Calculated properties

Task: estimate the r²SCAN+rVV10 result for tetragonal RaS·2H2O [P4mm, No. 99].
Answer: crystal density 4.67 g/cm3, E_hull (compound itself excluded from the hull) -32 meV atom⁻¹ and cohesive energy E_c 3.88 eV per atom

Q: What does r²SCAN+rVV10 give for SrBiCuS3 [Cmcm]?
A: The crystal density is 5.66 g/cm3 and the cohesive energy E_c is 4.05 eV per atom.

Task: estimate the r²SCAN+rVV10 result for rhombohedral GdO2H [R3m, No. 160].
Answer: crystal density 5.96 g/cm3, E_hull (compound itself excluded from the hull) 122 meV atom⁻¹ and cohesive energy E_c 5.79 eV per atom

Experiment gives In2Se3 (hexagonal) a density of 5.8 g/cm³ (298 K). Experiment gives In2Se3 (phase not stated) a cohesive energy of 3.05 eV per atom (heats of formation).
Task: estimate the r²SCAN+rVV10 result for γ-In2Se3 [P61].
Answer: crystal density 5.37 g/cm3, E_hull (compound itself excluded from the hull) -20 meV atom⁻¹ and cohesive energy E_c 3.35 eV per atom